DFT (r2SCAN) predicts that Ta at the Rh(111)/3C-SiC(111) coincidence interface with Si-terminated SiC (one impurity atom per 0.75 nm², near-coincidence match of 4:3 surface cells, in-plane rotation 30°, misfit accommodated by straining SiC 0.7% and 0.7%) (remark: not checked against measurements; an idealized interface, with no sites tried inside the SiC; the conductor would break within itself first) has an E_seg,FS (solute, bulk Rh substitutional site to Rh fracture surface, negative if bound) of -0.42 eV.